Simulation summary

PBEsol gives tetragonal In2GaAlSb4 in No. 82 a frequency of the lowest Γ-point optical mode (negative values denote imaginary frequencies) of 43.15 1/cm, a mean κ_lat (T = 300 K) of 11.51 W m⁻¹ K⁻¹, a lattice thermal conductivity perpendicular to the c axis at room temperature of 11.89 W m⁻¹ K⁻¹, a c-axis κ_lat at room temperature of 10.73 W m⁻¹ K⁻¹ and a κ_l,avg (300 K, no isotope scattering) of 11.56 W m⁻¹ K⁻¹.